| Compound | System | Functional | Remark | Result |
|---|---|---|---|---|
| clean Mo(110) surface | C atom (in C2H4; bonded to 2 H and C, and to 2 Mo of the surface) of the adsorbed product of the step Et* → CH2=CH2* + H* (earlier: Et is adsorbed alone), coverage = 0.89/nm2 | r2SCAN+rVV10 | the product may have lower forms | smallest bond length d(C–H) 1.09 Å; distance from C to its farthest bonded H neighbor 1.13 Å; C–C bond length 1.50 Å; closest C–Mo contact distance to the surface 2.18 Å; distance from C to the farthest surface Mo atom bonded to it 2.47 Å; height h above the top non-H atom of the adsorbate-free slab 2.0 Å |
| low-cristobalite SiO2 (101) facet terminated by single silanols at 4.9/nm² | C atom (bonded to 3 H and Al; C-Al 1.96 Å) of intact adsorbed AlMe2Cl, coverage = 0.61/nm2 | r2SCAN+rVV10 | - | smallest bond length d(C–H) 1.09 Å; distance from C to its farthest bonded H neighbor 1.10 Å; height h above the top non-H atom of the adsorbate-free slab 1.6 Å |